GdSiO (space group C2/m), +2% uniaxial strain along [11-20] | DFT-PBEsol | volume: 17.5 Å³ per atom
trigonal HfTi2MoN4 (space group P3m1) | revTPSS | formation energy: -1.32 eV per atom
MgLu2GeO6 (space group R3), on the lattice of MgIn2GeO6 | DFT-r2SCAN | mean distance to the nearest neighbour: 1.964 Å | mean distance from the Lu site to its 6 nearest neighbours: 2.238 Å
trigonal CoBi2O6 (space group P-31m), +1.6% strain applied along the [0001] axis | DFT-PBEsol | net magnetic moment: 0.33 μB per atom
tetragonal Mo2Rh (space group I4/mmm) | LDA (VWN) | calculated band gap: 0.00 eV
orthorhombic IrInS (space group Pmn2_1) | DD-r2SCANH | calculated band gap: 0.83 eV
cubic BaO (baria) (space group F-43m) | BLYP | energy relative to the rocksalt structure: 61.88 meV/atom
CaMoSe4 (space group I41/a) | PET-OMat-S (machine-learned potential) (remark: without LO-TO splitting) | highest zone-center phonon frequency: 333 cm⁻¹
rhombohedral Mg2Cd3Se3Te2 (space group R3m), -1.2% strain applied along the [0001] axis | DFT-HSE06 | lowest optical phonon at the zone centre (negative if imaginary): 23.95 cm⁻¹
TiZr (space group I4/mmm) | rev-vdW-DF2 | density of states within about 0.2 eV of the Fermi level: 1.577 states/eV per atom
rhombohedral HfTiCN (space group R3m), under 7.5 GPa pressure | DFT-PBEsol | volume: 10.5 Å³ per atom
chalcopyrite CuBSe2 | r2SCAN0 | calculated band gap: 3.23 eV
monoclinic CsSiH2 (space group C2) | mBEEF (remark: doubtful) | hole mass (harmonic mean over directions): 5.085 m_e
trigonal Zr2SSe3 (space group P-3m1) | rVV10 | elastic constant C13: 11.26 GPa | elastic constant C33: 43.11 GPa | elastic constant C44: 10.68 GPa | Poisson's ratio (Hill average): 0.238
monoclinic Cu2MnSnSSe3 (space group Cm) | DFT (LDA) | density of states within about 0.2 eV of the Fermi level: 0.159 states/eV per atom | spin polarisation near the Fermi level: 19.96 % | largest spin moment on one atom: 4.032 μB
Li2MgGeSe3S (space group P1) | DFT-r2SCAN | density: 3.355 g/cm³ | mean distance to the nearest neighbour: 2.366 Å | lattice constant a: 5.841 Å | lattice constant b: 5.884 Å | lattice constant c: 6.829 Å | mean distance from S to its 4 nearest neighbours: 2.401 Å
orthorhombic Ba2Zn4Bi3P (space group C222), ε_biax = +1.5% in the (001) plane | PET-MAD-S 1.6 (machine-learned potential) (remark: doubtful: it relaxed to a cell whose proportions differ from the given one's by over 8%) | energy relative to the unstrained cell: 2.010 meV/atom | mean in-plane stress, positive in tension: 0.748 GPa
trigonal Al4As3Sb (space group P3m1) | PBEsol+D3(BJ) | mean electron effective mass: 0.16 electron masses
LaFe2Al (space group R-3m) | DFT-r2SCAN | density of states within about 0.2 eV of the Fermi level: 0.650 states/eV per atom | mean Fermi velocity: 3.355 10⁵ m/s | spin polarisation near the Fermi level: -16.62 % | largest spin moment on one atom: 2.471 μB
cubic NbCoNiAl (space group F-43m), under 1.5 GPa pressure | DFT-HSE06 (remark: doubtful; without LO-TO splitting) | highest zone-center phonon frequency: 308 cm⁻¹
orthorhombic WAlO4 (space group Cmmm), ε_biax = +2% in the (001) plane | PET-OMAD-S (machine-learned potential) | energy relative to the unstrained cell: 11.89 meV/atom | mean in-plane stress, positive in tension: 9.230 GPa
orthorhombic Ga3AlAs2Sb2 (space group Pmm2) | MACE-MPA-0 (machine-learned potential) | volume: 26.6 Å³ per atom
RbCdP (space group P-6m2) | DFT-HSE06 | volume: 30.6 Å³ per atom
monoclinic In2Al2N3Sb (space group Cm) | DFT-PBEsol (remark: without LO-TO splitting) | highest zone-center phonon frequency: 790 cm⁻¹